{"formula": "(100) ErGe2Mn2 surface", "sg": "#139", "case": "slab thickness = 5.8 Å", "xc": "PBEsol", "total magnetic moment per atom [μB/atom]": 1.4}
{"formula": "Ca6O4S4V", "sg": "#139", "xc": "HSE06", "total magnetic moment per atom [μB/atom]": 0.1}
{"formula": "AsBi3Te3", "sg": "#11", "xc": "PBEsol", "lattice parameter along the a axis [Å]": 8.647, "b-axis lattice constant [Å]": 4.313, "cell length c [Å]": 12.24, "calculated density [g/cm3]": 7.894, "average nearest-neighbor distance ⟨dNN⟩ [Å]": 2.962, "lattice angle β of the conventional cell [deg]": 90.34}
{"formula": "(001) CrHf2N3 surface", "sg": "#139", "case": "slab thickness = 13.1 Å", "xc": "HSEsol", "max. atomic spin moment ms [μ_B]": 3.044}
{"formula": "Rb2LiVF6", "sg": "Fm-3m", "xc": "r2SCAN", "lattice parameter along the a axis [Å]": 8.177, "measured": "a = 8.248 Å (cubic elpasolite, high-pressure form)"}
{"formula": "Co5Ni2", "case": "(001) thin film, around 11 Å thick, {210} surface in the parent cubic setting, substitutional Ru on the outermost Co sites", "xc": "HISS", "remark": "doubtful: the run may have ended in a false, metastable or unconverged electronic or spin state", "near-Fermi-level density of states (DOS, window half-width ≈ 0.2 eV) [states/eV per atom]": 0.112, "spin polarization around the Fermi energy [%]": 92.69, "max. atomic spin moment ms [μ_B]": 2.300}
{"formula": "BaBiLi", "sg": "#129", "case": "neutral vacant barium site (VBa), 24-atom simulation cell", "xc": "HSE06", "calculated largest eigenvalue gap in the neighborhood of the Fermi level [eV]": 0.825, "calculated ε(lowest unoccupied) − ε(highest occupied) [eV]": 0.000}
{"formula": "AlFNaO4P", "sg": "#15", "case": "germanium replacing phosphorus (GeP), 1 out of 4", "xc": "MS1", "total magnetization of the cell [μ_B]": 1, "max. atomic spin moment ms [μ_B]": 0.366}
{"formula": "AcBaIO2", "sg": "#107", "xc": "MACE-MPA-0 (machine-learned potential)", "second-order elastic constant C44 [GPa]": 6.43, "Poisson's ratio (Voigt–Reuss–Hill average)": 0.293, "longitudinal sound speed in the polycrystalline material [km/s]": 3.034, "speed of sound (shear waves, polycrystal) [km/s]": 1.641, "ΘD (elastic) [K]": 179.6}
{"formula": "BiBO3", "sg": "P21/c", "case": "(100) surface, 12.4 Å film", "xc": "r2SCAN", "E_vac − E_CBM [eV]": 1.9}
{"formula": "Hf3Ni6Zr", "sg": "#8", "xc": "PET-OMat-S (machine-learned potential)", "G_Hill [GPa]": 43.35, "E_VRH [GPa]": 119.1, "highest zone-center phonon frequency of the computed cell [cm⁻¹]": 352.6, "energy relative to the composition-weighted average of Zr2Ni3 and Hf2Ni3 in their Cmce forms [meV/atom]": 1.164, "Poisson's ratio (Voigt–Reuss–Hill average)": 0.373, "longitudinal sound speed in the polycrystalline material [km/s]": 4.466}
{"formula": "Ba3W2O9", "sg": "R-3c", "case": "Lu substituting for Ba, 1 in 6", "xc": "r²SCAN+D3(BJ)-ATM", "total magnetization of the cell [μ_B]": 1, "max. atomic spin moment ms [μ_B]": 0.200}
{"formula": "AlAs5Ga2In2", "sg": "#119", "case": "magnesium replacing indium (MgIn), 1 out of 6", "xc": "PET-MAD-S 1.6 (machine-learned potential)", "energy of substitution [eV]": -0.1}
{"formula": "AgSO4", "sg": "P-1", "case": "neutral O vacancy (site 4 of 4), 36-atom cell, from the pure elements", "xc": "PBEsol", "formation enthalpy [eV]": 1.8}
{"formula": "RhAg8", "sg": "I4/mmm", "xc": "r²SCAN+SOC", "near-Fermi-level density of states (DOS, window half-width ≈ 0.4 eV) [states/eV per atom]": 0.409}
{"formula": "BrF2NaSn", "sg": "#11", "xc": "TASK", "directionally averaged hole effective mass (harmonic mean) [m_e]": 1.610}